trigonal Ag<sub>2</sub>CoO<sub>2</sub> [P-3m1, trigonal], face: (0 0 1) | a learned potential, on slabs that it relaxed and DFT didn't | mean surface energy of the equilibrium shape, from slabs that a learned potential relaxed and DFT didn't 1.40 J/m² | share of the equilibrium shape on its main form of face, from slabs that a learned potential relaxed and DFT didn't 44 % | flatness of the equilibrium shape, from slabs that a learned potential relaxed and DFT didn't 1 | elongation of the equilibrium shape, from slabs that a learned potential relaxed and DFT didn't 1.03 | sphericity of the equilibrium shape, from slabs that a learned potential relaxed and DFT didn't 0.91 | share of the equilibrium shape on {001}, from slabs that a learned potential relaxed and DFT didn't 19 %
tetragonal Rh<sub>2</sub>Ir<sub>2</sub>Be<sub>3</sub> [I4/mmm, tetragonal] | r²SCAN | formation energy -0.52 eV/atom
Li-doped (10^16 cm⁻³) CuI alloyed with 20% CuBr and grown at 270 °C with an anion share of 1 | VASP (PBEsol with hybrid band edges) | log10 of the holes per cm³ 18.96 | log10 of the compensating charge per cm³ 17.49
Si, doped with 10^18.15 cm⁻³ B, grown at 1200 °C | VASP (PBEsol) | log10 of the holes per cm³ 18.12 | log10 of the compensating charge per cm³ 13.03 | log10 of the solubility per cm³ 20.22 | supersaturation -0.735 eV
trigonal Ti(HPO<sub>3</sub>)<sub>2</sub> [P-3, trigonal] | r²SCAN | electronic permittivity by r2SCAN 3.53
ZrCuAl3 [P4/mmm] | r²SCAN | net magnetic moment 0.00 μB/atom
BAs doped to 10^18.5 cm⁻³ with beryllium, grown at 900 °C in 10^−3 bar of hydrogen with the anion chemical potential a fraction 0 of the way from the anion-poor to the anion-rich limit, and subsequently annealed at 575 °C | VASP (PBEsol) (remark: an upper limit) | log10 of the compensating charge per cm³ 12
LiPbP3O9 [P-1] | HSE | net magnetic moment 0.00 μB/atom
Nb2CSe2 [P3m1] | r2SCAN+rVV10 | volume 17.3 Å³/atom
BaPbHf2O6 [R3] | r²SCAN | formation energy -3.22 eV/atom
InIO5 [C2/c] | HSE06+D3 | calculated band gap 2.55 eV
K2BaCe2As4 [R-3m], (0001) surface | r2SCAN+rVV10 | surface energy 0.10 J/m2
hexagonal NaLi<sub>2</sub>As [P6<sub>3</sub>/mmc, hexagonal] | r²SCAN | formation energy -0.64 eV/atom
tetragonal MgMo<sub>2</sub>S<sub>7</sub> [P-42<sub>1</sub>m, tetragonal] | r2SCAN+rVV10 | net magnetic moment 0.00 μB/atom
tetragonal GaZrSe [I4/mmm, tetragonal] | r2SCAN+rVV10 | net magnetic moment 0.00 μB/atom
ZnSe with 44% ZnS, doped with 10^17 cm⁻³ Na, grown at 1000 °C with anion share 0.95 | HSE (33% exact exchange) defect and phase energies in mass action | log10 of the solubility per cm³ 17.33 | supersaturation -0.155 eV
carbon-doped GaP with a dopant concentration of 10^18.1 cm⁻³, annealed at 500 °C after growth at 900 °C, an anion share of 0 and a hydrogen pressure of 10^−2 bar | Our DFT code (r2SCAN) (remark: in holes, at the solubility limit) | log10 of the doping limit per cm³ 16.52
4H-SiC crystal grown in hydrogen (10^−1 bar, 1700 °C, anion share 1) with Al incorporated at 10^18.5 cm⁻³ | VASP (PBEsol with hybrid band edges) (remark: hydrogen from H2 or its compound with the anion, whichever gives it the lower chemical potential) | log10 of the holes per cm³ 16.24 | log10 of the compensating charge per cm³ 14.35 | supersaturation -0.797 eV
Cu2ZrGeS4 [Pm], ion: Cu, by: vacancy, directions: 1 | r2SCAN (on a learned potential's structures, which DFT didn't relax again where its forces were small, with any size correction from that potential's own relaxations) | migration barrier for Cu by vacancies 0.39 eV
B33 ZrPt | r²SCAN | net magnetic moment 0.00 μB/atom
cation-first MgCdSe<sub>2</sub>/In<sub>2</sub>PAs at +0.5% strain with P–Zn pairs | GGA-PBEsol | size of the barrier's strain 0.0485 %
half-Heusler HfPdSn, (110) surface plane | r2SCAN+rVV10 | work function 4.33 eV
cubic Li<sub>2</sub>PdBi [F-43m, cubic] | r2SCAN+rVV10 | net magnetic moment 0.00 μB/atom
NaMoSbO6 [P63] | r2SCAN+U | volume 14.7 Å³/atom
orthorhombic LaTi<sub>3</sub>SnSb<sub>3</sub> [Fmmm, orthorhombic] | r²SCAN | volume 23.1 Å³/atom
orthorhombic LiMnO<sub>4</sub> [Cmcm, orthorhombic] | HSE | calculated band gap 2.59 eV
rhombohedral MgHgO<sub>2</sub> [R-3m, rhombohedral] | r²SCAN | electronic permittivity by r2SCAN 4.90
rhombohedral LiTlO<sub>2</sub> [R-3m, rhombohedral] | r²SCAN | electronic permittivity by r2SCAN 5.01
cotunnite-type PbBr2 [Pnma] | r2SCAN+rVV10 | net magnetic moment 0.00 μB/atom
Tl2Cu2GeS4 [C2] | HSE06+D3 | formation energy -0.39 eV/atom
tetragonal AuO<sub>2</sub> [P4<sub>2</sub>/mnm, tetragonal], (210) surface plane | r²SCAN | surface energy 0.97 J/m2
LuSb2O4Cl [P4/mmm, No. 123] | r²SCAN | formation energy -2.19 eV/atom